Computed values

* Fe monomer on bare RuAl(110): transition-state theory on r2SCAN+rVV10 with rev-vdW-DF2's prefactor (remark: this method missed its lab check on barriers; the program warned about an electronic state; the slab's magnetism may be an artefact) rate per path of hopping in the easiest direction (25 °C) 0.11 s⁻¹, rate per path of hopping in the easiest direction (100 °C) 55 s⁻¹, rate per path of hopping in the easiest direction (250 °C) 68000 s⁻¹, rate per path of hopping in the easiest direction (400 °C) 3.5e+06 s⁻¹
* W on 1L 1T-HfSe$_{2}$ (one adsorbed atom): transition-state theory on PBEsol (remark: the same calculation in r2SCAN+rVV10 missed its lab check on barriers; the prefactor is assumed, and may be tenfold off) rate per path of hopping in the easiest direction (25 °C) 9.9e-06 s⁻¹, rate per path of hopping in the easiest direction (100 °C) 0.047 s⁻¹, rate per path of hopping in the easiest direction (250 °C) 780 s⁻¹, rate per path of hopping in the easiest direction (400 °C) 180000 s⁻¹
* single Cu adatom on Ag(111) with both in-plane lattice constants reduced by 3%: transition-state theory on r2SCAN+rVV10 (remark: not checked against measurements; only a scale, as the barrier is under 3 kT) rate per path of hopping in the easiest direction (25 °C) 1.8e+11 s⁻¹, rate per path of hopping in the easiest direction (100 °C) 2.8e+11 s⁻¹, rate per path of hopping in the easiest direction (250 °C) 4.9e+11 s⁻¹, rate per path of hopping in the easiest direction (400 °C) 6.7e+11 s⁻¹
* isolated Cr atom on Cl–Si(111) with one Cl bonded to every outermost Si atom: transition-state theory on r2SCAN+rVV10 (remark: this method missed its lab check on barriers; the adatom is metastable, as it's lower once it enters or rearranges the surface; only a scale, as the barrier is under 3 kT) rate per path of hopping in the easiest direction (250 °C) 3.7e+11 s⁻¹, rate per path of hopping in the easiest direction (400 °C) 6.3e+11 s⁻¹
* Mn on 1L 1T-SnS$_{2}$ (one adsorbed atom): transition-state theory on r2SCAN+rVV10 (remark: this method missed its lab check on barriers; may depend on the cell and k-mesh; the prefactor is assumed, and may be tenfold off) rate per path of hopping in the easiest direction (25 °C) 9.2e-07 s⁻¹, rate per path of hopping in the easiest direction (100 °C) 0.0070 s⁻¹, rate per path of hopping in the easiest direction (250 °C) 200 s⁻¹, rate per path of hopping in the easiest direction (400 °C) 64000 s⁻¹
* isolated Mn adatom on graphene under 1.5% biaxial tensile strain: transition-state theory on PBEsol with r2SCAN+rVV10's prefactor (remark: the same calculation in r2SCAN+rVV10 missed its lab check on barriers; a closer site of lower spin may have been missed) rate per path of hopping in the easiest direction (25 °C) 3.2e+10 s⁻¹, rate per path of hopping in the easiest direction (100 °C) 8.2e+10 s⁻¹
* Re monomer on Ir(100): transition-state theory on r2SCAN+rVV10 (remark: this method missed its lab check on barriers) rate per path of hopping in the easiest direction (25 °C) 1.2e-15 s⁻¹, rate per path of hopping in the easiest direction (100 °C) 3.8e-10 s⁻¹, rate per path of hopping in the easiest direction (250 °C) 0.00071 s⁻¹, rate per path of hopping in the easiest direction (400 °C) 2.1 s⁻¹
* single Mn adatom on Ru(0001) with both in-plane lattice constants reduced by 3%: transition-state theory on RPBE with r2SCAN+rVV10's prefactor (remark: not checked against measurements) rate per path of hopping in the easiest direction (25 °C) 1.6e+10 s⁻¹, rate per path of hopping in the easiest direction (100 °C) 4.3e+10 s⁻¹
* one Na atom adsorbed on bare NiSi(010) (Pnma, b < a and b < c): transition-state theory on r2SCAN+rVV10 (remark: this method missed its lab check on barriers; the thin slab distorts; the surface is metastable, as it has a lower form) rate per path of hopping in the easiest direction (25 °C) 5.6e+08 s⁻¹, rate per path of hopping in the easiest direction (100 °C) 3e+09 s⁻¹, rate per path of hopping in the easiest direction (250 °C) 2e+10 s⁻¹, rate per path of hopping in the easiest direction (400 °C) 5.7e+10 s⁻¹
* a single In adatom on monolayer 1T-HfS2: transition-state theory on rev-vdW-DF2 with r2SCAN+rVV10's prefactor (remark: the same calculation in r2SCAN+rVV10 missed its lab check on barriers) rate per path of hopping in the easiest direction (25 °C) 3e+10 s⁻¹
* single Pt adatom on monolayer h-BN under 1.5% of biaxial tension: transition-state theory on PBEsol with r2SCAN+rVV10's prefactor (remark: the same calculation in r2SCAN+rVV10 missed its lab check on barriers) rate per path of hopping in the easiest direction (25 °C) 0.040 s⁻¹, rate per path of hopping in the easiest direction (100 °C) 22 s⁻¹, rate per path of hopping in the easiest direction (250 °C) 29000 s⁻¹, rate per path of hopping in the easiest direction (400 °C) 1.6e+06 s⁻¹
* a single W adatom on Mo(110) with Ga in a quarter of its top layer: transition-state theory on RPBE with r2SCAN+rVV10's prefactor (remark: not checked against measurements; the added element's arrangement is assumed) rate per path of hopping in the easiest direction (25 °C) 2.8e-14 s⁻¹, rate per path of hopping in the easiest direction (100 °C) 4.2e-09 s⁻¹, rate per path of hopping in the easiest direction (250 °C) 0.0033 s⁻¹, rate per path of hopping in the easiest direction (400 °C) 6.1 s⁻¹
* Re monomer on Cu(100): transition-state theory on r2SCAN+rVV10 (remark: this method missed its lab check on barriers; functionals disagree on its spin) rate per path of hopping in the easiest direction (25 °C) 3.6 s⁻¹, rate per path of hopping in the easiest direction (100 °C) 850 s⁻¹, rate per path of hopping in the easiest direction (250 °C) 430000 s⁻¹, rate per path of hopping in the easiest direction (400 °C) 1.4e+07 s⁻¹
* N monomer on W(100): transition-state theory on r2SCAN+rVV10 (remark: this method missed its lab check on barriers; probably depends on the cell's size; the slab's magnetism may be an artefact) rate per path of hopping in the easiest direction (25 °C) 0.37 s⁻¹, rate per path of hopping in the easiest direction (100 °C) 170 s⁻¹, rate per path of hopping in the easiest direction (250 °C) 180000 s⁻¹, rate per path of hopping in the easiest direction (400 °C) 8.3e+06 s⁻¹
* a single Co adatom on Al(111) with In in a quarter of its top layer: transition-state theory on PBEsol with r2SCAN+rVV10's prefactor (remark: not checked against measurements; the adatom is metastable, as it's lower once it enters or rearranges the surface; functionals disagree on its spin; the added element's arrangement is assumed) rate per path of hopping in the easiest direction (25 °C) 0.73 s⁻¹, rate per path of hopping in the easiest direction (100 °C) 260 s⁻¹, rate per path of hopping in the easiest direction (250 °C) 210000 s⁻¹, rate per path of hopping in the easiest direction (400 °C) 8.5e+06 s⁻¹
* In monomer on Zr(0001): transition-state theory on RPBE with PBEsol's prefactor (remark: the same calculation in r2SCAN+rVV10 missed its lab check on barriers; the program warned about an electronic state; the slab's magnetism may be an artefact) rate per path of hopping in the easiest direction (25 °C) 5.8e+10 s⁻¹